Computed values

| crystal | system | theory | remark | log10 k$_{fwd}$ (k$_{fwd}$ in s⁻¹, adsorbed reactant) at 250 °C |
|---|---|---|---|---|
| clean TiN(100) | reaction Zr(NMe2)4 → Zr(NMe2)3* + NMe2* (Zr(NMe2)4 = tetrakis(dimethylamido)zirconium), at a gas pressure of 10 Pa, in a 1.16 nm² simulation cell | transition-state theory on rev-vdW-DF2//r2SCAN+rVV10 | this method missed its lab check on sticking probabilities; crowded by its periodic images; with estimated vibrations | 2.1 |
| a-SiO$_2$ with an OH site density of 4.1 sites/nm² | reaction O-H* + RuCp2 → O-Ru(C5H5)* + CpH (RuCp2 = bis(cyclopentadienyl)ruthenium) at a full inhibitor layer of butylphosphonic acid (bound by BuPO3H2 + OH* → PC4H10O3* + H2O; 3.4 per nm²), at a gas pressure of 10 Pa, in a 1.45 nm² simulation cell | transition-state theory on ωB97M-V//r2SCAN+rVV10 | not checked against measurements; a structure isn't fully relaxed; from a constrained structure, not a true saddle; one patch of a glass that a learned potential made; the slab has a lower form; with estimated vibrations | -55.5 |